crystal & space group & functional & mean atomic volume [Å^3/atom] \\
\hline
Sc5InGa3 & P63/mcm & r²SCAN & 20.4 \\
Sn2NpNiO8 & Cmmm, No. 65 & r2SCAN+U & 12.4 \\
GaPt3Mn & C2/c, No. 15 & r²SCAN & 14.9 \\
InPt4Ba & F-43m, No. 216 & r²SCAN & 19.7 \\
MoCe2LaN5 & I4/mcm, No. 140 & r²SCAN & 14.9 \\
C26H28O4 & P-1, No. 2 & r2SCAN+rVV10 & 8.8 \\
MoV2Ti6 & P-1, No. 2 & r²SCAN & 16.3 \\
AlFe4Ta & F-43m, No. 216 & r²SCAN & 12.9 \\
C20H12Cl2N2 & P-1, No. 2 & r2SCAN+rVV10 & 10.7 \\
CuPd6Sc & Fm-3m, No. 225 & r²SCAN & 15.0 \\
Ce3AsS5Cl2 & Cc, No. 9 & r²SCAN & 24.6 \\
TaSr2Rb3O6 & C2/m, No. 12 & r²SCAN & 17.4 \\
K3PbS3 & C2/m & r2SCAN+rVV10 & 31.3 \\
GaNbZrC & P-6m2, No. 187 & r²SCAN & 15.6 \\
In4ScBa3 & P4/mmm, No. 123 & r²SCAN & 33.4 \\
SnAgSr2 & P4/mmm, No. 123 & r²SCAN & 31.2 \\